Calculated properties

## orthorhombic Fe5Ga [Cmmm], (001) biaxial strain, ε∥ = +1.6%, ε⊥ = 0
MS-PBEl results
magnetic moment: 2.10 μB per atom

## monoclinic Au2AgCoIn2 [C2]
r2SCAN meta-GGA results
remark: not the ground state
magnetic moment: 0.35 μB per atom